DFT results

[r2SCAN+D3(BJ)-ATM] triclinic Li2ZnCdIn2Se6 [P1]: electron effective mass m* = 0.18 m0
[TM] cubic gallium antimonate (GaSbO4) [F-43m]: electron effective mass m* = 0.30 m0
[WC] trigonal NaTlS [P3m1]: electron effective mass m* = 0.22 m0
[r²SCAN] triclinic KNaI2Cl4 [P-1]: electron effective mass m* = 0.98 m0
[GGA-PBEsol] trigonal LaAlCN2O2 [P3m1]: electron effective mass m* = 1.19 m0
[r²SCAN] CaGeTe2 [R-3m]: electron effective mass m* = 0.25 m0
[AM05] rhombohedral SrMgCdAs2O8 [R3]: electron effective mass m* = 0.35 m0
[TASK] B5N4Sb [I-4]: electron effective mass m* = 0.34 m0
[r²SCAN] monoclinic Ba2MgAl2As4 [C2/m]: electron effective mass m* = 0.33 m0
[GGA-PBEsol] orthorhombic Cd4SnSe5 [Imm2]: electron effective mass m* = 0.51 m0
[GGA-PBEsol] tetragonal Rb5AuO2Te [P4/mmm]: electron effective mass m* = 0.92 m0
[GGA-PBEsol] triclinic Mg2Zn3CdSe4Te2 [P1]: electron effective mass m* = 0.11 m0
[GGA-PBEsol] Zn4S3Te [I-42m]: electron effective mass m* = 0.15 m0
[r²SCAN] trigonal YTlGeBr6 [P312]: electron effective mass m* = 1.01 m0
[GGA-PBEsol] tetragonal Rb5BrI4 [I4/mmm]: electron effective mass m* = 0.34 m0
[r²SCAN] rhombohedral Cs3Sc2AlSb3H3 [R3] (remark: doubtful): electron effective mass m* = 1.29 m0
[GGA-PBEsol] tetragonal GaAl6BN8 [P-4m2]: electron effective mass m* = 0.42 m0
[HSE06] rhombohedral K2LiAs [R3m]: electron effective mass m* = 0.16 m0
[rev-vdW-DF2] monoclinic K2CdSiS3Te [Cm]: electron effective mass m* = 0.24 m0
[AM05+U] tetragonal Na2ZnSnSe4 [I-42m]: electron effective mass m* = 0.19 m0
[GGA-PBEsol] tetragonal La5LiS8 [I-4]: electron effective mass m* = 0.62 m0
[r²SCAN] tetragonal CaSnN2 [I-42d]: electron effective mass m* = 0.27 m0
[r²SCAN] rhombohedral K2Rb2SeTe [R3m]: electron effective mass m* = 0.33 m0
[GGA-PBEsol] triclinic GaPO2S2 [P1]: electron effective mass m* = 0.93 m0